Relaxed structures from a DFT study of Ru on Au's site at the 1/2⟨110⟩ 60° dislocation in Au (Fm-3m)

They can include metastable forms and reference structures, such as a clean host or a free molecule. Learned potentials proposed many of the starting structures, and made any amorphous part.

The defect in the dipole's cell (Au629Ru), relaxed in PBEsol with the first 426 atoms held:
630
Lattice="43.9403 0 -0.7218 1.2405 28.2963 0.7132 0 0 8.6613" pbc="T T T"
Au 36.045 0.956 -0.277
Au 20.598 1.246 -0.286
Au 27.482 3.318 -0.309
Au 32.586 3.256 -0.284
Au 22.343 3.484 -0.265
Au 42.462 10.467 -0.264
Au 44.093 12.923 -0.321
Au 37.706 3.279 -0.156
Au 29.203 5.614 -0.243
Au 34.266 5.583 -0.192
Au 24.117 5.735 -0.234
Au 30.933 7.942 -0.177
Au 25.957 8.037 -0.189
Au 40.888 8.031 -0.162
Au 37.557 10.347 -0.157
Au 39.202 12.779 -0.186
Au 40.848 15.215 -0.201
Au 42.473 17.647 -0.219
Au 41.219 1.049 -0.068
Au 39.33 5.637 -0.109
Au 35.922 7.942 -0.146
Au 42.842 3.41 -0.025
Au 3.418 10.666 0.269
Au 1.867 8.208 0.388
Au 1.799 15.387 0.369
Au 20.11 27.293 0.397
Au 40.818 26.998 0.543
Au 42.774 22.468 0.58
Au 0.494 5.775 0.713
Au 44.384 24.811 0.692
Au 2.457 1.239 0.805
Au 4.097 3.591 0.917
Au 7.662 1.351 1.085
Au 30.035 3.273 1.136
Au 18.012 1.334 1.193
Au 12.848 1.4 1.218
Au 35.143 3.259 1.212
Au 24.919 3.391 1.15
Au 19.751 3.582 1.217
Au 31.735 5.588 1.218
Au 26.666 5.664 1.198
Au 21.545 5.822 1.233
Au 5.761 5.899 1.224
Au 43.357 8.107 1.224
Au 40.011 10.398 1.245
Au 41.647 12.837 1.196
Au 43.294 15.285 1.17
Au 38.634 0.983 1.28
Au 9.334 3.659 1.262
Au 14.542 3.7 1.284
Au 36.798 5.597 1.295
Au 16.305 5.97 1.303
Au 33.429 7.931 1.283
Au 28.44 7.978 1.257
Au 38.409 7.977 1.301
Au 23.492 8.119 1.263
Au 18.646 8.322 1.307
Au 41.597 20.023 1.274
Au 43.805 1.14 1.448
Au 40.27 3.332 1.357
Au 41.872 5.698 1.374
Au 11.007 5.981 1.366
Au 9.122 8.33 1.445
Au 13.89 8.419 1.369
Au 20.42 10.669 1.357
Au 15.572 10.831 1.417
Au 10.721 10.801 1.496
Au 12.356 13.234 1.533
Au 17.24 13.196 1.471
Au 18.917 15.545 1.533
Au 4.005 22.616 1.545
Au 2.067 27.171 1.468
Au 5.866 10.718 1.619
Au 7.485 13.149 1.627
Au 9.132 15.587 1.625
Au 14.023 15.634 1.564
Au 10.79 18.008 1.618
Au 15.715 18.008 1.606
Au 7.477 20.34 1.625
Au 12.456 20.394 1.639
Au 9.081 22.722 1.625
Au 5.604 24.982 1.56
Au 7.237 27.334 1.633
Au 4.296 8.295 1.67
Au 4.246 15.476 1.737
Au 5.88 17.917 1.686
Au 2.531 20.204 1.712
Au 17.445 20.357 1.665
Au 14.144 22.739 1.703
Au 10.732 25.063 1.705
Au 0.971 10.565 1.813
Au 2.598 13.026 1.765
Au 0.98 17.745 1.847
Au 15.841 25.058 1.786
Au 12.407 27.382 1.825
Au 17.54 27.356 1.858
Au 41.772 24.726 1.986
Au 43.414 27.073 2.108
Au 1.488 3.501 2.22
Au 3.093 5.848 2.314
Au 5.052 1.319 2.366
Au 36.045 0.956 2.61
Au 20.598 1.246 2.601
Au 10.262 1.38 2.627
Au 27.482 3.318 2.578
Au 32.586 3.256 2.603
Au 22.343 3.484 2.622
Au 6.723 3.623 2.591
Au 29.203 5.614 2.644
Au 42.462 10.467 2.623
Au 44.093 12.923 2.566
Au 44.024 20.101 2.555
Au 15.429 1.388 2.66
Au 37.706 3.279 2.731
Au 11.938 3.695 2.737
Au 17.148 3.66 2.698
Au 34.266 5.583 2.695
Au 24.117 5.735 2.653
Au 18.942 5.908 2.709
Au 30.933 7.942 2.711
Au 35.922 7.942 2.741
Au 25.957 8.037 2.698
Au 40.888 8.031 2.725
Au 21.054 8.219 2.725
Au 37.557 10.347 2.73
Au 39.202 12.779 2.701
Au 40.848 15.215 2.687
Au 42.473 17.647 2.668
Au 41.219 1.049 2.819
Au 39.33 5.637 2.779
Au 8.383 5.939 2.796
Au 13.651 5.997 2.784
Au 11.514 8.386 2.846
Au 16.263 8.397 2.781
Au 17.998 10.77 2.828
Au 42.842 3.41 2.863
Au 13.146 10.839 2.897
Au 19.678 13.114 2.891
Au 14.798 13.238 2.943
Au 1.439 22.538 2.922
Au 3.031 24.902 2.941
Au 6.713 8.3 2.967
Au 8.297 10.752 2.992
Au 9.92 13.196 3.019
Au 11.576 15.624 3.033
Au 16.472 15.608 2.99
Au 18.173 17.963 3.049
Au 6.548 22.679 3.028
Au 4.653 27.264 2.984
Au 5.044 13.1 3.134
Au 6.69 15.538 3.118
Au 8.333 17.971 3.086
Au 13.252 18.023 3.052
Au 4.998 20.283 3.091
Au 9.963 20.378 3.069
Au 14.952 20.387 3.098
Au 11.613 22.74 3.112
Au 8.168 25.039 3.072
Au 3.418 10.666 3.156
Au 3.428 17.845 3.199
Au 16.676 22.719 3.165
Au 18.393 25.019 3.232
Au 13.289 25.069 3.204
Au 9.827 27.364 3.191
Au 1.867 8.208 3.275
Au 1.799 15.387 3.256
Au 20.11 27.293 3.284
Au 14.975 27.384 3.3
Au 40.818 26.998 3.43
Au 42.774 22.468 3.467
Au 0.494 5.775 3.6
Au 44.384 24.811 3.579
Au 2.457 1.239 3.692
Au 4.097 3.591 3.804
Au 7.662 1.351 3.972
Au 30.035 3.273 4.023
Au 24.919 3.391 4.037
Au 18.012 1.334 4.08
Au 12.848 1.4 4.105
Au 35.143 3.259 4.099
Au 19.751 3.582 4.104
Au 9.334 3.659 4.149
Au 31.735 5.588 4.105
Au 26.666 5.664 4.085
Au 21.545 5.822 4.12
Au 5.761 5.899 4.111
Au 28.44 7.978 4.144
Au 43.357 8.107 4.111
Au 40.011 10.398 4.132
Au 41.647 12.837 4.083
Au 43.294 15.285 4.057
Au 38.634 0.983 4.167
Au 40.27 3.332 4.244
Au 14.542 3.7 4.171
Au 36.798 5.597 4.182
Au 16.305 5.97 4.191
Au 33.429 7.931 4.17
Au 38.409 7.977 4.188
Au 23.492 8.119 4.15
Au 18.646 8.322 4.194
Au 20.42 10.669 4.245
Au 41.597 20.023 4.161
Au 43.805 1.14 4.335
Au 41.872 5.698 4.261
Au 11.007 5.981 4.253
Au 9.122 8.33 4.332
Au 13.89 8.419 4.257
Au 15.572 10.831 4.304
Au 10.721 10.801 4.383
Au 12.356 13.234 4.42
Au 17.24 13.196 4.358
Au 18.917 15.545 4.42
Au 4.005 22.616 4.433
Au 5.604 24.982 4.447
Au 2.067 27.171 4.355
Au 5.866 10.718 4.506
Au 7.485 13.149 4.514
Au 9.132 15.587 4.512
Au 14.023 15.634 4.451
Au 10.79 18.008 4.505
Au 15.715 18.008 4.493
Au 7.477 20.34 4.512
Au 12.456 20.394 4.526
Au 9.081 22.722 4.512
Au 7.237 27.334 4.52
Au 4.296 8.295 4.557
Au 4.246 15.476 4.624
Au 5.88 17.917 4.573
Au 2.531 20.204 4.599
Au 17.445 20.357 4.552
Au 14.144 22.739 4.59
Au 10.732 25.063 4.592
Au 0.971 10.565 4.7
Au 2.598 13.026 4.652
Au 0.98 17.745 4.734
Au 15.841 25.058 4.673
Au 12.407 27.382 4.712
Au 17.54 27.356 4.746
Au 41.772 24.726 4.873
Au 43.414 27.073 4.996
Au 1.488 3.501 5.107
Au 3.093 5.848 5.201
Au 5.052 1.319 5.253
Au 44.024 20.101 5.442
Au 36.045 0.956 5.497
Au 20.598 1.246 5.488
Au 10.262 1.38 5.514
Au 15.429 1.388 5.547
Au 27.482 3.318 5.465
Au 32.586 3.256 5.49
Au 22.343 3.484 5.51
Au 6.723 3.623 5.478
Au 29.203 5.614 5.531
Au 24.117 5.735 5.54
Au 42.462 10.467 5.51
Au 44.093 12.923 5.453
Au 37.706 3.279 5.618
Au 11.938 3.695 5.624
Au 17.148 3.66 5.586
Au 34.266 5.583 5.582
Au 18.942 5.908 5.596
Au 30.933 7.942 5.598
Au 35.922 7.942 5.628
Au 25.957 8.037 5.586
Au 40.888 8.031 5.612
Au 21.054 8.219 5.612
Au 37.557 10.347 5.617
Au 39.202 12.779 5.588
Au 40.848 15.215 5.574
Au 42.473 17.647 5.555
Au 41.219 1.049 5.706
Au 39.33 5.637 5.666
Au 8.383 5.94 5.683
Au 13.651 5.997 5.671
Au 11.514 8.386 5.733
Au 16.263 8.397 5.668
Au 17.998 10.77 5.715
Au 42.842 3.41 5.75
Au 13.145 10.839 5.784
Au 19.678 13.114 5.778
Au 14.798 13.238 5.83
Au 1.439 22.538 5.809
Au 3.031 24.902 5.828
Au 6.713 8.3 5.855
Au 8.297 10.752 5.879
Au 9.92 13.196 5.906
Au 11.576 15.624 5.92
Au 16.472 15.608 5.877
Au 13.252 18.023 5.939
Au 18.173 17.963 5.936
Au 6.548 22.679 5.916
Au 4.653 27.264 5.871
Au 3.418 10.666 6.043
Au 5.044 13.1 6.021
Au 6.69 15.538 6.005
Au 8.333 17.971 5.973
Au 4.998 20.283 5.978
Au 9.963 20.378 5.956
Au 14.952 20.387 5.985
Au 11.613 22.74 5.999
Au 8.168 25.039 5.959
Au 1.799 15.387 6.143
Au 3.428 17.845 6.086
Au 16.676 22.719 6.052
Au 18.393 25.019 6.119
Au 13.289 25.069 6.091
Au 9.827 27.364 6.078
Au 1.867 8.208 6.162
Au 20.11 27.293 6.171
Au 14.975 27.384 6.187
Au 40.818 26.998 6.317
Au 42.774 22.468 6.354
Au 0.494 5.775 6.487
Au 44.384 24.811 6.466
Au 2.457 1.239 6.579
Au 4.097 3.591 6.692
Au 7.662 1.351 6.859
Au 30.035 3.273 6.91
Au 24.919 3.391 6.925
Au 43.294 15.285 6.944
Au 18.012 1.334 6.968
Au 12.848 1.4 6.992
Au 35.143 3.259 6.987
Au 19.751 3.582 6.991
Au 9.334 3.659 7.037
Au 31.735 5.588 6.992
Au 26.666 5.664 6.973
Au 21.545 5.822 7.007
Au 5.761 5.899 6.998
Au 28.44 7.978 7.031
Au 23.492 8.119 7.038
Au 43.357 8.107 6.999
Au 40.011 10.398 7.019
Au 41.647 12.837 6.971
Au 41.597 20.023 7.048
Au 38.634 0.983 7.053
Au 40.27 3.332 7.131
Au 14.542 3.7 7.058
Au 36.798 5.597 7.069
Au 41.872 5.698 7.149
Au 11.007 5.981 7.14
Au 16.305 5.97 7.078
Au 33.429 7.931 7.057
Au 38.409 7.977 7.075
Au 18.646 8.322 7.081
Au 13.89 8.419 7.144
Au 20.42 10.669 7.131
Au 43.805 1.14 7.223
Au 9.122 8.33 7.219
Au 15.572 10.831 7.191
Au 17.24 13.196 7.245
Au 2.067 27.171 7.242
Au 10.721 10.801 7.27
Au 12.356 13.234 7.307
Au 18.917 15.545 7.307
Au 14.023 15.634 7.338
Au 4.005 22.616 7.32
Au 5.604 24.982 7.334
Au 4.296 8.295 7.444
Au 5.866 10.718 7.393
Au 7.485 13.149 7.402
Au 9.132 15.587 7.399
Au 10.79 18.008 7.392
Au 15.715 18.008 7.38
Au 7.477 20.34 7.399
Au 12.456 20.394 7.413
Au 17.445 20.357 7.439
Au 9.081 22.722 7.399
Au 7.237 27.334 7.407
Au 2.598 13.026 7.539
Au 4.246 15.476 7.511
Au 5.88 17.917 7.461
Au 2.531 20.204 7.486
Au 14.144 22.739 7.477
Au 10.732 25.063 7.479
Au 0.971 10.565 7.586
Au 0.98 17.745 7.621
Au 15.841 25.058 7.56
Au 12.407 27.382 7.599
Au 17.54 27.356 7.633
Au 41.772 24.726 7.76
Au 43.414 27.073 7.883
Au 1.488 3.502 7.994
Au 5.052 1.319 8.14
Au 3.093 5.848 8.088
Au 44.024 20.101 8.33
Au 10.262 1.38 8.401
Au 15.429 1.388 8.434
Au 6.723 3.623 8.365
Au 11.938 3.695 8.511
Au 17.148 3.66 8.472
Au 18.942 5.908 8.483
Au 21.054 8.219 8.499
Au 8.383 5.939 8.569
Au 13.651 5.997 8.558
Au 11.514 8.386 8.62
Au 16.263 8.397 8.555
Au 17.998 10.77 8.602
Au 6.713 8.3 8.741
Au 13.146 10.839 8.671
Au 19.678 13.114 8.665
Au 14.798 13.238 8.717
Au 1.439 22.538 8.695
Au 3.031 24.902 8.715
Au 8.297 10.752 8.766
Au 9.92 13.196 8.793
Au 11.576 15.624 8.807
Au 16.472 15.608 8.764
Au 13.252 18.023 8.826
Au 18.173 17.963 8.823
Au 9.963 20.378 8.843
Au 6.548 22.679 8.802
Au 8.168 25.039 8.846
Au 4.653 27.264 8.757
Au 5.044 13.1 8.908
Au 6.69 15.538 8.892
Au 8.333 17.971 8.86
Au 4.998 20.283 8.865
Au 14.952 20.387 8.872
Au 11.613 22.74 8.886
Au 16.676 22.719 8.939
Au 3.428 17.845 8.973
Au 18.393 25.019 9.006
Au 13.289 25.069 8.977
Au 9.827 27.364 8.965
Au 14.975 27.384 9.074
Au 30.896 0.94 -0.379
Au 25.768 1.043 -0.361
Au 32.635 10.305 -0.126
Au 27.719 10.38 -0.124
Au 29.419 12.736 -0.061
Au 34.315 12.696 -0.102
Au 35.974 15.122 -0.087
Au 37.599 17.569 -0.059
Au 24.546 12.91 -0.034
Au 31.094 15.101 -0.01
Au 26.23 15.269 0.038
Au 32.769 17.47 0.032
Au 39.176 20.025 -0.028
Au 21.356 15.455 0.075
Au 27.927 17.635 0.1
Au 23.06 17.796 0.144
Ru 29.658 19.903 0.137
Au 34.378 19.931 0.085
Au 32.157 22.315 0.144
Au 37.479 22.382 0.125
Au 24.862 20.136 0.193
Au 19.937 20.301 0.222
Au 26.887 22.447 0.211
Au 33.898 24.609 0.187
Au 28.721 24.651 0.217
Au 21.753 22.604 0.269
Au 39.142 24.697 0.317
Au 23.524 24.863 0.3
Au 30.439 26.934 0.262
Au 35.594 26.931 0.29
Au 25.276 27.099 0.319
Au 33.464 0.939 1.092
Au 28.334 0.976 1.064
Au 23.187 1.142 1.116
Au 30.173 10.328 1.32
Au 35.099 10.312 1.309
Au 25.276 10.46 1.323
Au 36.759 12.732 1.306
Au 38.408 15.17 1.305
Au 40.027 17.602 1.317
Au 31.865 12.697 1.366
Au 26.978 12.81 1.392
Au 22.112 13.009 1.427
Au 33.537 15.084 1.402
Au 35.18 17.517 1.438
Au 28.655 15.165 1.457
Au 23.789 15.349 1.5
Au 30.33 17.528 1.502
Au 31.998 19.9 1.538
Au 36.767 19.992 1.49
Au 25.488 17.692 1.566
Au 20.622 17.89 1.6
Au 27.296 20.038 1.59
Au 29.523 22.294 1.583
Au 34.848 22.34 1.561
Au 31.302 24.608 1.642
Au 22.413 20.224 1.658
Au 40.105 22.421 1.678
Au 24.314 22.524 1.691
Au 19.211 22.672 1.724
Au 36.526 24.659 1.655
Au 26.115 24.763 1.705
Au 33.013 26.917 1.703
Au 27.866 26.991 1.727
Au 20.952 24.951 1.774
Au 38.202 26.967 1.826
Au 22.689 27.202 1.806
Au 30.897 0.941 2.507
Au 25.767 1.046 2.524
Au 32.635 10.306 2.762
Au 27.718 10.379 2.762
Au 22.844 10.558 2.781
Au 29.418 12.737 2.824
Au 34.314 12.697 2.786
Au 35.974 15.121 2.801
Au 37.599 17.569 2.829
Au 24.542 12.899 2.852
Au 31.091 15.107 2.874
Au 26.218 15.237 2.924
Au 32.749 17.49 2.919
Au 39.179 20.025 2.857
Au 21.355 15.455 2.962
Au 27.898 17.57 2.992
Au 23.06 17.795 3.03
Au 29.654 19.915 2.994
Au 34.375 19.934 2.971
Au 32.209 22.323 3.029
Au 37.483 22.382 3.012
Au 24.87 20.132 3.078
Au 19.933 20.3 3.108
Au 26.916 22.428 3.098
Au 28.727 24.646 3.101
Au 33.92 24.623 3.073
Au 30.439 26.936 3.148
Au 21.756 22.604 3.157
Au 39.144 24.698 3.205
Au 23.525 24.864 3.188
Au 35.601 26.938 3.177
Au 25.278 27.096 3.207
Au 33.464 0.94 3.98
Au 28.334 0.974 3.951
Au 23.187 1.143 4.002
Au 30.173 10.327 4.205
Au 35.098 10.314 4.197
Au 25.275 10.455 4.211
Au 36.76 12.731 4.193
Au 38.409 15.169 4.192
Au 40.028 17.602 4.204
Au 31.864 12.701 4.254
Au 26.977 12.8 4.282
Au 22.11 13.008 4.314
Au 28.655 15.144 4.347
Au 33.532 15.093 4.285
Au 35.172 17.52 4.322
Au 23.787 15.346 4.389
Au 30.323 17.507 4.403
Au 32.002 19.905 4.446
Au 36.772 19.991 4.376
Au 34.856 22.34 4.45
Au 25.478 17.686 4.456
Au 20.624 17.89 4.487
Au 27.284 20.02 4.495
Au 22.408 20.224 4.543
Au 29.567 22.332 4.497
Au 31.318 24.618 4.526
Au 36.53 24.661 4.543
Au 40.108 22.42 4.565
Au 24.322 22.522 4.574
Au 19.21 22.671 4.611
Au 26.124 24.76 4.589
Au 33.016 26.921 4.591
Au 27.866 26.997 4.612
Au 20.951 24.952 4.661
Au 38.203 26.967 4.713
Au 22.688 27.204 4.693
Au 30.897 0.941 5.396
Au 25.767 1.045 5.414
Au 32.635 10.304 5.649
Au 27.718 10.377 5.65
Au 22.845 10.56 5.668
Au 29.419 12.732 5.713
Au 34.313 12.701 5.671
Au 24.543 12.9 5.741
Au 35.974 15.122 5.685
Au 37.597 17.57 5.713
Au 39.179 20.026 5.748
Au 31.09 15.109 5.77
Au 26.218 15.239 5.813
Au 32.749 17.489 5.812
Au 21.356 15.454 5.85
Au 27.899 17.571 5.87
Au 23.06 17.797 5.92
Au 29.648 19.925 5.944
Au 34.373 19.934 5.86
Au 32.212 22.325 5.917
Au 37.482 22.383 5.898
Au 24.868 20.134 5.968
Au 19.934 20.3 5.998
Au 26.91 22.431 5.976
Au 21.754 22.604 6.041
Au 28.726 24.649 5.991
Au 33.922 24.625 5.963
Au 30.439 26.935 6.036
Au 39.143 24.697 6.092
Au 23.525 24.864 6.072
Au 35.602 26.938 6.065
Au 25.276 27.099 6.093
Au 28.334 0.974 6.838
Au 33.464 0.938 6.868
Au 23.186 1.143 6.889
Au 30.173 10.327 7.093
Au 35.099 10.314 7.083
Au 25.275 10.458 7.099
Au 31.865 12.698 7.139
Au 36.759 12.732 7.08
Au 38.408 15.17 7.079
Au 40.026 17.603 7.09
Au 26.977 12.806 7.17
Au 22.112 13.009 7.202
Au 33.537 15.087 7.171
Au 28.655 15.158 7.237
Au 35.18 17.518 7.206
Au 23.791 15.351 7.277
Au 30.327 17.53 7.306
Au 25.49 17.696 7.344
Au 36.766 19.993 7.262
Au 34.848 22.34 7.339
Au 20.622 17.889 7.374
Au 31.996 19.907 7.352
Au 27.295 20.05 7.403
Au 22.413 20.225 7.43
Au 29.513 22.299 7.409
Au 31.302 24.608 7.408
Au 36.524 24.659 7.431
Au 40.106 22.42 7.453
Au 24.312 22.525 7.459
Au 19.21 22.672 7.498
Au 26.114 24.765 7.473
Au 20.952 24.951 7.547
Au 33.014 26.917 7.479
Au 27.866 26.992 7.5
Au 38.201 26.967 7.601
Au 22.689 27.202 7.58
Au 22.845 10.56 8.555
